Computed values

Fe-Ir-Zn compound FeIr6Zn (P4/mmm) | DFT-r2SCAN | E_form 0.0 eV atom⁻¹
ordered Hf0.2Ti0.8In (P4/mmm) | DFT-r2SCAN | E_form -0.3 eV atom⁻¹
rubidium cerium neodymium sulfide (Rb3Ce2NdS6) (C2/m) | r²SCAN+rVV10 | E_form -2.1 eV atom⁻¹
Y-Ru-Zn compound Y2Ru2Zn15 (R-3m) | DFT-r2SCAN | E_form -0.3 eV atom⁻¹
At4 Co1 Cs2 (P21/m) | r²SCAN+rVV10 | E_form -1.0 eV atom⁻¹
PbBi2TeO8 (Cmmm) | DFT-r2SCAN | E_form -1.1 eV atom⁻¹
Sc2Mn17 (P1) | DFT-r2SCAN | E_form 0.0 eV atom⁻¹
lutetium iron boride (Lu2FeB6) (Pbam) | DFT-r2SCAN | E_form -0.7 eV atom⁻¹
Co-Ni-Ir compound CoNiIr2 (I-4m2) | DFT-r2SCAN | E_form 0.0 eV atom⁻¹
YPt2ZnGa2 (P-3m1) | DFT-r2SCAN | E_form -0.9 eV atom⁻¹
Hf-Ni-Ru compound Hf5NiRu4 (P4/mmm) | DFT-r2SCAN | E_form -0.8 eV atom⁻¹
Ca-Cu-Al compound Ca2CuAl (Amm2) | DFT-r2SCAN | E_form -0.2 eV atom⁻¹
strontium samarium copper sulfide (SrSmCuS3) (Pnma) | DFT-r2SCAN | E_form -1.9 eV atom⁻¹
Ba2Au6Ga (P-3m1) | DFT-r2SCAN | E_form -0.5 eV atom⁻¹
Mg2Cu6Al5 (Pm-3) | DFT-r2SCAN | E_form -0.3 eV atom⁻¹
V2MoB2 (P4/mbm) | DFT-r2SCAN | E_form -0.7 eV atom⁻¹
strontium neptunium bromide (SrNpBr6) (R-3) | r²SCAN+rVV10 | E_form -1.9 eV atom⁻¹
potassium neptunium selenide (K2Np2Se5) (Cmce) | r²SCAN+rVV10 | E_form -1.6 eV atom⁻¹
copper manganese bromide (CuMnBr4) (P2) | r²SCAN+U+rVV10 | E_form -0.8 eV atom⁻¹
rubidium cobalt protactinium oxide (Rb3Co2PaO6) (C2/m) | r²SCAN+U | E_form -2.1 eV atom⁻¹
calcium rhodium zinc phosphide (Ca2Rh5ZnP2) (P4/mbm) | DFT-r2SCAN | E_form -0.8 eV atom⁻¹
BaPb2Sb2 (R-3m) | r²SCAN+rVV10 | E_form -0.6 eV atom⁻¹
sodium chromium hafnium telluride (Na2CrHf2Te6) (C2/m) | r²SCAN+rVV10 | E_form -0.9 eV atom⁻¹
barium gold sulfide (Ba2AuS3) (Immm) | r²SCAN+rVV10 | E_form -1.7 eV atom⁻¹
La-Ni-Zn compound LaNi3Zn9 (C2/m) | DFT-r2SCAN | E_form -0.3 eV atom⁻¹
francium gold iodide (Fr4AuI3) (Cmmm) | r²SCAN+rVV10 | E_form -1.3 eV atom⁻¹
yttrium scandium copper telluride (Y3Sc3CuTe2) (P-62m) | DFT-r2SCAN | E_form -0.8 eV atom⁻¹
calcium gold antimonide (Ca3AuSb2) (Pnma) | r²SCAN+rVV10 | E_form -1.0 eV atom⁻¹
strontium calcium zinc silicide (SrCaZnSi3) (Fmmm) | DFT-r2SCAN | E_form -0.5 eV atom⁻¹
rubidium samarium yttrium telluride (Rb3Sm2YTe6) (C2/m) | r²SCAN+rVV10 | E_form -1.7 eV atom⁻¹
Br3 Cs2 Hg1 I1 (P21/m) | r²SCAN+rVV10 | E_form -1.4 eV atom⁻¹
Ag2 As4 H1 O14 Rb3 (P-1) | DFT-r2SCAN | E_form -1.3 eV atom⁻¹